First-principles data

| Formula | Case | Theory | Remark | Fermi contact hyperfine coupling a$_{iso}$ of ¹⁷O [MHz] | Anisotropic ¹⁷O hyperfine coupling constant b (A∥ = a + 2b) [MHz] |
|---|---|---|---|---|---|
| m-ZrO$_{2}$ | cobalt substitutional on zirconium (CoZr), charge -1, spin 2, about C1 symmetry, nucleus: O with 1 Co at 2.11 Å and 3 Zr at 2.15 to 2.27 Å, 2.11 Å from the atom with the most spin | r²SCAN on HSE06 geometries | in a test radical the isotropic part was over 25% off the all-electron value | -12.6 | -4.01 |